Calculated properties

| crystal | space group | functional | electron effective mass along a [m_0] | electron effective mass along the b axis [m_0] | c-axis electron effective mass [m_0] |
|---|---|---|---|---|---|
| HfSe3 | Cmcm | r2SCAN+rVV10 | 0.13 | 2.0 | 4.2 |